free-standing (010) slab of monoclinic (P21/c) HfO$_2$ with 5 cation layers, pristine surface / HSE06 on r²SCAN+rVV10 geometries (remark: not checked against measurements; the k-mesh can miss a band edge) / IP (average of both sides): 8.98 eV / χ (mean of both faces): 3.97 eV
Si(100)-(2×1), with one H on each dimer atom, etch step (*Si)2(*SiH)SiF + HF(g) → (*Si)(*SiH)SiF2 + *SiH (HF breaking the Si-Si back bond; doped with P; P in place of a subsurface Si, two bonds from the site), 1.18 nm² cell / r²SCAN+rVV10 (remark: a state is metallic, and so sensitive to the k-mesh) / Si-F distance at the transition state (a bond that the reaction forms): 2.00 Å / Si-H distance at the transition state (a bond that the reaction forms): 1.71 Å / scissile F–H bond length in the transition structure: 1.28 Å / TS bond distance of the Si–Si bond cleaved in the reaction: 2.63 Å / lower bound on the wavenumber of the unstable (imaginary) mode at the TS: 887 cm-1
α-quartz O$_2$Si in P3$_2$21, zirconium–fluorine complex (Zr$_\text{Si}$–F$_\text{i}$), lowest formation energy configuration for each q / hybrid DFT (HSE06) (remark: not checked against measurements) / acceptor ionization energy (0/-): 1.80 eV / rate of change with pressure of E$_T$ − E$_V$ for the (0/-1) level: 141 meV/GPa / pressure coefficient of E$_C$ − ε(0/-1): -36 meV/GPa
slab model of the cubic ZrO$_2$ (111) surface (Fm-3m, free-standing, 5 cation layers), HF adsorbed on both faces, 1 per 45 Å² on each / one-shot HSE06 on r²SCAN+rVV10 orbitals and geometries (remark: not checked against measurements) / E(parent bulk) − E(monoclinic P21/c bulk): 174.4 meV per cation
bare TiO$_2$-terminated tetragonal SrTiO$_3$(001) after adsorption of 2.5 HF per nm², surface unit cell of 1.21 nm² / r²SCAN+rVV10 (remark: a rebuilt layer, which a real surface needn't reach) / average Bader charge on added H atoms coordinated to 1 O: 0.59 e / mean H-O bond distance for added H coordinated to 1 O: 0.966 Å
fluorinated m-ZrO$_2$($\bar{1}$11) with 18.0 F/nm², reaction Zr(OH)4* → Zr vacancy + Zr(OH)4(g) at a top Zr atom (originally bonded to 6 F; already out on the surface, 6.4 Å from its lattice site), after surface restructuring, in a cell of 1.33 nm² / HSE06-D3(BJ)//r²SCAN+rVV10 (remark: not checked against measurements; a state may be metastable; the surface has many rebuilt forms, and lower ones may exist; the surface is metastable, as it has a lower form) / energy required for desorption of the etch product: 3.81 eV
amorphous In$_2$O$_3$ (a-In$_2$O$_3$), O atom (bonded to 4 In; 1.73 Å from the defect) at an O vacancy (charge +2; the missing O was bonded to 4 In; nearest metals In at 2.1 Å, In at 2.3 Å, In at 2.6 Å, In at 2.7 Å and In at 3.3 Å) / DFT (r2SCAN) (remark: such values missed their lab check; a learned potential made the glass) / ¹⁷O quadrupolar coupling constant C_Q: 3.27 MHz / quadrupole asymmetry parameter η: 0.73
acetylacetone (enol) adsorbed on AlN(0001), with OH on three in four of the top Al atoms and H2O on the rest, coverage 1.00 per nm², intact / rev-vdW-DF2//r²SCAN+rVV10 (remark: not checked against measurements; the slab has an unscreened polarization field; the surface is metastable, as it has a lower form) / energy of adsorption, negative when adsorption is favorable: -0.58 eV
bare (10$\bar{1}$0) face of GaN, O atom (in O4Ru; bonded to Ru) of reacted RuO4 (split into O3Ru (on Ga and N) and O (on Ga)), coverage 1.01 × 10¹⁴ cm⁻² / r²SCAN on r²SCAN+rVV10 geometries (remark: other products may be lower; less sure, as electrons probably drifted into a level that the hole pulls down) / final-state partial charge on O from Bader analysis, including the charge of the core hole: -0.39 e / increase in the adsorbate's Bader electron population with the core hole (an overestimate of the charge transfer): 0.68